{"formula": "D022 tantalum trialuminide", "case": "uniaxial strain ∥ [001]: +1%", "xc": "GGA-PBE", "mean ε_trans [%]": -0.158}
{"formula": "Zn3Hg3S5Se", "sg": "P3m1", "xc": "Stillinger-Weber (force field)", "average volume per atom [Å³/atom]": 22.8}
{"formula": "WTi4C5", "sg": "R-3m", "case": "-0.75% biaxial strain in the (0001) plane", "xc": "GGA-PBEsol", "strain perpendicular to the (0001) plane [%]": 0.467}
{"formula": "Sn2ZrHfTe8", "case": "isolated sheet", "xc": "WC", "electronic density of states near the Fermi level (within about 0.2 eV) [states/eV per atom]": 0.391}
{"formula": "molybdenum", "xc": "revPBE", "bulk elastic modulus [GPa]": 263, "experiment": "bulk modulus 262 GPa (bcc, single crystal, 300 K, adiabatic)"}
{"formula": "MnCd3Te4", "sg": "Pmm2", "case": "+4.5% (001) biaxial strain", "xc": "r2SCAN+rVV10", "electron effective mass [m_e]": 0.13}
{"formula": "CuCl", "case": "sheet", "xc": "rSCAN", "calculated minimum direct energy gap [eV]": 1.960}
{"formula": "Pt6CuAl", "sg": "P4/mmm", "xc": "MACE-MPA-0 (machine-learned potential)", "lowest q = 0 optical phonon frequency ν_opt (minus sign if imaginary) [1/cm]": 70.65}
{"formula": "ordered Ge0.75Sn0.25", "sg": "R3m", "xc": "GGA-PBEsol", "ΔHf [eV/atom]": 0.04}
{"formula": "NbZrHf2O8", "sg": "Pmm2", "case": "+1.6% (001) biaxial strain", "xc": "GGA-PBEsol", "unit-cell parameter a [Å]": 3.619, "lattice constant b [Å]": 7.235, "c-axis length [Å]": 5.066, "density [g/cc]": 8.377, "average distance from each atom to its closest neighbor [Å]": 2.071, "shortest bond length from Nb to its first coordination sphere [Å]": 2.048}
{"formula": "Ti2NbTa3C6", "sg": "C2", "case": "at 20 GPa", "xc": "GGA-PBE", "unit-cell parameter a [Å]": 5.321, "lattice constant b [Å]": 9.218, "c-axis length [Å]": 5.323, "density [g/cc]": 10.84, "average distance from each atom to its closest neighbor [Å]": 2.153, "shortest bond length from C to its first coordination sphere [Å]": 2.136}
{"formula": "WMoO6", "sg": "I4/mmm", "case": "+1.5% biaxial strain in the (100) plane", "xc": "GGA-PBEsol", "average volume per atom [Å³/atom]": 14.0}